PET-OMat-S (machine-learned potential) run on Cu4Ni (R-3m, No. 166) finished: E_form = 0.00 eV/atom